Calculated properties

Crystal & Symmetry & System & Method & Remark & Heat of formation [eV atom⁻¹] \\
\hline
La₃Co₄Sn₁₃ & Pm3̄n & - & DFT-PBEsol & - & -0.48 \\
Co₄CuSi₇ & P4̄3m & - & DFT-PBE & - & -0.35 \\
NaAlGe & P4/nmm & - & PET-OMAD-S (machine-learned potential) & - & -0.19 \\
BaLa2Cl8 & C2/m & - & PET-OMat-S (machine-learned potential) & - & -2.62 \\
Li₂TaNbO₆ & C2 & - & DFT-PBE & - & -2.63 \\
Cd2Bi2O4BrCl & Pm & - & PBE+D3(BJ) & - & -1.24 \\
BaPd2PAs & P4mm & - & PET-OMAD-S (machine-learned potential) & - & -0.79 \\
BiSbS₃ & R3m & free-standing 2D crystal, 1L & PBE+D3 & doubtful: it includes the strain energy of another functional's geometry & -0.31 \\